Compound  Space group  Case  Method  Remark  Result
quartz-type GeO2  -  Ce on the Ge site  HSE06  less sure for a partly filled d or f shell; a charge may not be stable; the carriers may be the host's own; the host's gap may be too narrow; not checked against measurements  (+2/+1) thermodynamic transition level above the valence band edge 0.87 eV; (+2/+1) thermodynamic transition level below the conduction band edge 4.71 eV
4H-SiC  -  O–H defect pair (O_C–H_i), at the h site of C, total magnetic moment 0 μ_B for q = +3 and 1 μ_B for q = +2  HSE06  one charge is never the lowest (negative U); the pair isn't bound at some charges  (+3/+2) thermodynamic transition level above the valence band edge 1.46 eV; (+3/+2) thermodynamic transition level below the conduction band edge 1.68 eV
alpha-TeO2  -  Mn on the Te site  DD-RSH-CAM  less sure for a partly filled d or f shell; a charge may not be stable; the host's gap may be too wide; this method missed its lab check  (0/-1) thermodynamic transition level above the valence band edge 0.57 eV; (0/-1) thermodynamic transition level below the conduction band edge 4.40 eV
AlAs  -  Re on the Al site  HSE06  spin-orbit coupling matters here, and is left out; less sure for a partly filled d or f shell  (+1/0) thermodynamic transition level above the valence band edge 0.74 eV; (+1/0) thermodynamic transition level below the conduction band edge 1.35 eV
an extra Hf atom in amorphous Si3N4  -  mean over cells' lowest sites  r²SCAN  not checked against measurements; a learned potential made the glass; the guest binds to a flaw of the glass in some cells  (+4/+2) thermodynamic transition level above the valence band edge 0.69 eV; (+2/0) thermodynamic transition level above the valence band edge 1.12 eV
HfSiO4  I41/amd  Ce on Hf's site  r2SCAN with HSE06 band edges  less sure for a partly filled d or f shell; may be too deep; the host's gap may be too narrow; not checked against measurements  (0/-1) thermodynamic transition level above the valence band edge 4.10 eV; (0/-1) thermodynamic transition level below the conduction band edge 3.15 eV
baddeleyite (ZrO2)  -  vanadium on the Zr site, global-minimum configuration found for each charge state  DD-r2SCAN  not checked against measurements  (+1/0) thermodynamic transition level above the valence band edge 2.00 eV; ∂(ε(+1/0) − E_VBM)/∂P -15 meV/GPa; pressure dependence of the (+1/0) level depth below EC, d(EC − ET)/dP 17 meV/GPa
zinc-blende GaP  F-43m  vacancy of P, net spin 0 μB at charge -1 and 1 μB at charge -2  r²SCAN  one charge is never the lowest (negative U); this method missed its lab check  (-1/-2) thermodynamic transition level above the valence band edge 1.74 eV; (-1/-2) thermodynamic transition level below the conduction band edge 0.11 eV
Si2N2O  #36  Bi on the Si site, overall spin moment 0 μB when the defect charge is -1, 1 μB when it is -2  HSE06  it has rearranged away from the named sites; one charge is never the lowest (negative U)  (-1/-2) thermodynamic transition level above the valence band edge 6.05 eV; (-1/-2) thermodynamic transition level below the conduction band edge 0.55 eV
tetragonal TiPbO3  #99  Re on the Ti site  G0W0@r2SCAN + r2SCAN relaxation energies  spin-orbit coupling matters here, and is left out; less sure for a partly filled d or f shell; the host's gap is unsure; not converged with the cell's size; not checked against measurements  (+3/+2) thermodynamic transition level above the valence band edge 1.47 eV
HfO2  Pca21  As on O's site, on the 4a site with 3 Hf + 1 O neighbours at a mean 2.21 Å  r2SCAN with HSE06 band edges  an unsure finite-size correction; the host's gap may be too narrow; this method missed its lab check  (+7/+5) thermodynamic transition level above the valence band edge 1.69 eV; (+7/+5) thermodynamic transition level below the conduction band edge 4.39 eV
CdI2-type HfS2  -  Si on the S site  r2SCAN+rVV10 with HSE06 band edges  a charge may not be stable  (0/-1) thermodynamic transition level above the valence band edge 1.43 eV; (0/-1) thermodynamic transition level below the conduction band edge 0.43 eV; (-1/-2) thermodynamic transition level above the valence band edge 1.60 eV; (-1/-2) thermodynamic transition level below the conduction band edge 0.25 eV